1. SiO2 (001) [I-42d] deposited on tetragonal GdVO4 (110): r²SCAN+rVV10 work of separation W_sep 2.04 J/m^2, closest atomic contact across the interface 1.60 Å, dipole potential step across the interface 3.05 eV